magnesium zinc cadmium oxide Mg3ZnCdO5 [P2/m]
functional: PBEsol+U
remark: doubtful: it includes the strain energy of another functional's geometry
mixing energy relative to Mg3Zn2O5 and Mg3Cd2O5 in the R-3m structure: 24.50 meV per atom